Formula & System & Functional & Remark & Result \\
\hline
bare W(110) & reaction HfCpCl3 → Hf(C5H5)Cl2* + Cl* (HfCpCl3 = trichloro(cyclopentadienyl)hafnium) at a full inhibitor layer of butanethiol (bound by BuSH → C4H9S* + ½ H2; 6.1 per nm²), less one molecule per cell,, 1.48 nm² cell, gas at 10 Pa & transition-state theory on r2SCAN+rVV10 & not checked against measurements; from a constrained structure, not a true saddle; the inhibitors move aside, over an unknown barrier; the reference layer relaxed to a lower form; the top may be a constrained point on the way into the layer; with estimated vibrations & log10 of the first-order pre-exponential factor for reaction of the adsorbed species in s⁻¹ at 250 °C 12.1; log10[k(250 °C)/s⁻¹] for the adsorbed precursor state reacting -6.4 \\
pristine Cu(111) & reaction [C4H9S]* + Si(OH)(OtBu)3 → OH* + [C4H9S]Si(OtBu)3 (Si(OH)(OtBu)3 = tris(tert-butoxy)(hydroxy)silane) at a full inhibitor layer of butanethiol (bound by BuSH → C4H9S* + ½ H2; 6.1 per nm²), less one molecule per cell,, in-plane cell area 1.48 nm², pressure of the gas 10 Pa & transition-state theory on rev-vdW-DF2//r2SCAN+rVV10 & not checked against measurements; a surface atom is drawn up, over an unknown barrier; an inhibitor lifts off the surface, over an unknown barrier; from a constrained structure, not a true saddle; with estimated vibrations & log10[k(250 °C)/s⁻¹] for the adsorbed precursor state reacting -21.2 \\
MoOF₄-reacted amorphous MoO₃ (4.1 OH/nm², molybdenum native-oxide model), i.e. after O-H* + MoOF₄ → O-MoOF₃* + HF & reaction MoOF3* + H2 → MoHOF2* + HF, 1.46 nm² periodic slab model & r2SCAN+rVV10 & not checked against measurements; from a constrained structure, not a true saddle; one patch of a glass that a learned potential made; the precursor's own reaction is doubtful & apparent barrier (transition state vs. separated reactants) 1.33 eV \\
amorphous HfO2 with 6.7 OH per nm², carrying the product of O-H* + CoCp2 → O-Co(C5H5)* + CpH & H2 adsorbed, 1.19 nm² cell, gas at 10 Pa & transition-state theory on HSE06-D3(BJ)//r2SCAN+rVV10 & not checked against measurements; one patch of a glass that a learned potential made; the precursor's own reaction is doubtful; the reference surface relaxed to a lower form & log10(equilibrium coverage) of the molecularly adsorbed species at 250 °C, as a fraction of sites and with reactions neglected -7.3 \\
clean TiN(100) surface & reaction SiMe2(nOct)(NMe2) → C12H28NSi* + H* (by C-H scission, on the surface's metal atoms; SiMe2(nOct)(NMe2) = (dimethylamino)dimethyl(octyl)silane), 1.78 nm² periodic slab model & RPBE//r2SCAN+rVV10 & not checked against measurements & reaction energy to the adsorbed products, relative to the separated reactants 2.14 eV \\
pristine Ru(101̄0) & reaction [C5H14NSi]* + HfCl4 → Cl* + [C5H14NSi]HfCl3* at a full inhibitor layer of (dimethylamino)trimethylsilane (bound by SiMe3(NMe2) → SiC5H14N* + ½ H2; 2.2 per nm²), in-plane cell area 0.92 nm², pressure of the gas 10 Pa & transition-state theory on r2SCAN+rVV10 & not checked against measurements; a product has no bond to the surface, and might desorb; from a constrained structure, not a true saddle; its electronic state is in doubt; r2SCAN+rVV10's magnetism here may be an artefact; the product can fall back, so it assumes a further step that takes 1 s; with estimated vibrations & log₁₀ of the net reaction rate per surface site (s⁻¹) at 150 °C, side reactions ignored -8.5; log₁₀ of the net reaction rate per surface site (s⁻¹) at 250 °C, side reactions ignored -9.4; log₁₀ of the net reaction rate per surface site (s⁻¹) at 350 °C, side reactions ignored -10.0 \\
amorphous SiO2 with 4.1 OH per nm² & Co(CO)3(NO) adsorbed on a full inhibitor layer of (dimethylamino)trimethylsilane (bound by SiMe3(NMe2) + H* → SiC3H9* + C2H7N; 2.8 per nm²), 1.45 nm² cell & r2SCAN+rVV10 & not checked against measurements; one patch of a glass that a learned potential made; the slab has a lower form & molecular adsorption energy, E(surface + molecule) − E(surface) − E(molecule) -0.47 eV \\
bare TiSi₂(001) in the C54 phase & reaction Hf(NMe2)4 → Hf(NMe2)3* + NMe2* (Hf(NMe2)4 = tetrakis(dimethylamido)hafnium) at a full inhibitor layer of (dimethylamino)trimethylsilane (bound by SiMe3(NMe2) → SiC3H9* + C2H6N*; 1.3 per nm²), less one molecule per cell,, 1.57 nm² periodic slab model & r2SCAN+rVV10 & not checked against measurements; the slab has a lower form & transition-state energy relative to the adsorbed state 0.58 eV \\